r2SCAN+rVV10 predicts that the (102) surface of barium cadmium telluride (Ba2CdTe3) [Pnma, #62] has a γ_surf of 0.56 J/m2.
r2SCAN predicts that the (121) surface of HfVTc intermetallic [Imma, #74] has a γ_surf of 2.90 J/m2.
r2SCAN gives the I1 K1 O4 (001) surface [I41/a, #88] a γ_surf of 0.22 J/m2.
r2SCAN predicts that the α-Ti2O3 (11-20) surface has a γ_surf of 1.45 J/m2.
r2SCAN predicts that the (011) surface of TaVNi intermetallic [Amm2, #38] (NSP calculation) has a γ_surf of 2.93 J/m2.
r2SCAN predicts that the (110) surface of Hf2TcCo intermetallic [Fm-3m, #225] has a γ_surf of 2.48 J/m2.
r2SCAN gives the (001) surface of CuRh2O4 [I41/amd] a γ_surf of 1.28 J/m2.
r2SCAN gives the (100) surface of Ir4CuGa3 intermetallic [I4/mmm, #139] a γ_surf of 1.85 J/m2.